Calculated properties

crystal	space group	system	theory	remark	result
wurtzite ZnO	P63mc	C on O's site, charge +1, spin 3/2, about C3v symmetry, nucleus: Zn with 4 O at 1.97 Å, 3.24 Å from the atom with the most spin	PBEsol on HSE06 geometries	this charge is never the stable one	quadrupole coupling eQVzz/h of ⁶⁷Zn -0.61 MHz; net spin on the atom (in its Voronoi cell) 0.002 electrons
InGaZnO4	P2/m	native Ga interstitial, Ga and Zn ordered in rows, charge +2, spin 1/2, about Cs symmetry, nucleus: Zn with 5 O at 1.93 to 2.14 Å, 4.81 Å from the atom with the most spin, mean of 2 alike	r²SCAN on HSE06 geometries	this charge is never the stable one; the sign means little, as η is near 1	quadrupole coupling eQVzz/h of ⁶⁷Zn 17.7 MHz